DFT (PBEsol) gives substitutional selenium in diamond-cubic germanium (charge +1, 1 unpaired electron) (remark: from a small supercell, whose images affect the defect strongly; the host's gap nearly or wholly closes in this functional; sensitive to a small gap between the defect's levels) a Se–Ge bond-stretching force constant (3 nearest Ge neighbours) of 2.4 eV/Å² and a Se–Ge stretching force constant for the 4th nearest Ge atom of 2.8 eV/Å².